Simulation summary

[r²SCAN+U] Tl2NiGeO5 [P-1]: largest atomic moment = 1.68 μB, magnetisation = 0.00 T, lead of parallel spins over the best other order = -5 meV per magnetic atom
[derived from VASP (SCAN) and from the RPA on formation and cohesion (on r²SCAN's orbitals)] SrZr2As3 [P-3m1]: disagreement between the RPA's formation energy and the functional's = 0.05 eV per atom
[r²SCAN] cubic CoAlB₃O₈H [P4̄3m]: calculated band gap = 2.32 eV
[GGA-PBEsol] (1 0 2) tetragonal CoLaC surface [P4₂/mmc], another termination, nonmagnetic calculation: surface energy = 1.34 J/m²